DFT results

crystal & case & theory & remark & d(I–Ti) [Å] & vertical position with respect to the top non-H surface atom prior to adsorption [Å] \\
\hline
non-crystalline SiO$_2$ carrying 4.1 OH per nm² of surface & I atom (in I2Ti; bonded to Ti; one of 2 alike) of the adsorbed product of the step O-H* + O-TiI3* → (O)2TiI2* + HI (earlier: TiI4 binds at O-H and loses I as HI), surface coverage 0.69 nm⁻² & r2SCAN+rVV10 & one small patch, and a learned potential made the glass; the surface is metastable, as it has a lower form; the product may have lower forms & 2.56 & 2.8 \\